Within r2SCAN on HSE06 geometries, iridium at an interstitial site in ZB AsGa (charge +2, spin 1/2, about Cs symmetry, nucleus: As with 1 Ir at 2.42 Å and 3 Ga at 2.47 to 2.51 Å, 2.42 Å from the atom with the most spin, mean of 2 alike) (remark: rough, as it's sensitive to the k-mesh; the isotropic part lacks core polarization; in a test radical the isotropic part was over 25% off the all-electron value) is found to have an isotropic ⁷⁵As hyperfine coupling a of 11.9 MHz and an axial ⁷⁵As hyperfine coupling b (A∥ = a + 2b) of 14.5 MHz. A complex of a substitutional arsenic impurity at the nitrogen site and a substitutional arsenic impurity at the nitrogen site in wurtzite GaN (P6_3mc, hexagonal) (charge +1, spin 1/2, about Cs symmetry, nucleus: As with 4 Ga at 2.28 to 2.34 Å, part of the defect and with the most spin, mean of 2 alike) was studied in PBEsol on HSE06 geometries (remark: the isotropic part lacks core polarization; in a test radical the isotropic part was over 25% off the all-electron value), where its isotropic ⁷⁵As hyperfine coupling a equals 121 MHz and its axial ⁷⁵As hyperfine coupling b (A∥ = a + 2b) equals 101 MHz.